Calculated properties

r2SCAN with semicore states gives an In atom (bonded to 5 O at 2.05 to 2.41 Å) in melt-quenched amorphous InGaZnO4 (quench rate 270 K/ps) (quenched structure 8, no defects) (remark: such values missed their lab check, which had only other elements; a learned potential made the glass) a C_Q (e²qQ/h) of ¹¹⁵In of 253 MHz.